| formula | space group | case | method | remark | result |
|---|---|---|---|---|---|
| TiNbN2 | P-6m2 | - | PBE | - | volume per atom 10 Å³ per atom |
| tetragonal ZrGeSb | P4/nmm, #129 | - | PBEsol | - | electron-phonon resistivity at 300 K 19 μΩ cm |
| BAl2As3 | P3m1 | - | LDA | doubtful: it includes the strain energy of another functional's geometry | heat of formation -0.2 eV/atom |
| tetragonal ordered Mg<sub>0.5</sub>Zn<sub>0.5</sub>Te | P-4m2, #115 | under biaxial strain of -3% in the (001) plane | HSE06 | - | calculated electronic band gap 2.5 eV |
| rhombohedral KRuF<sub>6</sub> | R-3m, #166 | - | HSE06@PBE | - | maximum local spin moment 2.111 Bohr magnetons |
| omega-Ti | - | - | GFN1-xTB (tight binding) | - | lowest Γ-point phonon frequency excluding acoustic modes (imaginary reported as negative) -48.71 cm^-1 |
| tetragonal ordered Mg<sub>0.5</sub>Hg<sub>0.5</sub>S | P-4m2, #115 | - | PET-OMat-S (machine-learned potential) | - | heat of formation -0.8 eV/atom |
| hcp Mg | P6<sub>3</sub>/mmc, #194 | under biaxial strain of +1.5% in the (0001) plane | r2SCAN | doubtful | strain energy 3.244 meV atom⁻¹ |